HSE03 gives MgMn2Se4 (space group Fd-3m) (spins ferromagnetic) a maximum local spin moment of 2.233 μ_B.
DFT (PBEsol) predicts that Sr$_{2}$AuCrO$_{4}$ (space group #123) (remark: not the ground state) has a crystallographic density D$_{x}$ of 7.132 g/cc, a mean nearest-neighbour (NN) spacing of 2.203 Å, a cell length a of 4.107 Å, a unit-cell edge length c of 6.740 Å and a ⟨d⟩ from the Au site to its 4 NNs of 2.053 Å.